First-principles data

According to r²SCAN with spin–orbit coupling, BaGe3S9Sr2 (P-1, No. 2) has a r2SCAN-calculated gap including spin-orbit effects of 2.72 eV.